Computed values

Formula  Case  Theory  Remark  Core-level Zn 2p3/2 binding energy (from the vacuum level of the adsorbate-free surface, calibrated to one measured line) [eV]
(0001) face of wurtzite-structure ZnO after hydroxylation, carrying 5.6 OH bridges per nm²  surface Zn atom (bonded to 3 O, and to O of the adsorbate; 1.3 Å below the adsorbate-free surface's top heavy atom) beside the adsorbed product of the step O-SnMe3* + H2O → O-SnMe2(OH)* + CH4 (earlier: SnMe4 binds at O-H and loses Me as CH4), at a coverage of 0.92/nm²  r²SCAN ΔSCF on r²SCAN+rVV10 geometries  its lab check passed, but had no case like this; the slab has an unscreened polarization field; the slab's own field lowers the top's lines by roughly 0.2 eV against the substrate's; its calibration, in a metal, may not carry over; the product may have lower forms  1024.16